Calculated properties

Calculations on Al8Se7S [Pm] with r²SCAN+D4 (remark: doubtful: it includes the strain energy of another functional's geometry) yield an energy of formation of -0.85 eV per atom.

Calculations on the silver indium tin antimonide Ag3In3SnSb [Pmm2] with r²SCAN (remark: doubtful: it includes the strain energy of another functional's geometry) yield an energy of formation of 0.11 eV per atom.